At the r2SCAN+rVV10 level, a single Mo adatom at an A step (with a square microfacet) of Cu(111) (remark: this method missed its lab check on metal adatoms; one such structure, met by chance) shows an adsorption energy of the atom from vacuum, after it has incorporated into or reconstructed the surface of -3.535 eV.